GFN1-xTB (tight binding) predicts that trigonal Ga4NAs2P in P3m1, no. 156 has a lowest zone-center optical phonon frequency (negative if imaginary) of 43.30 1/cm.